Calculated properties

According to DFT-HSE06, La2Ti13Se12 (P1) (middle pair) has a density of states within about 0.4 eV of the Fermi level of 0.510 states/eV per atom.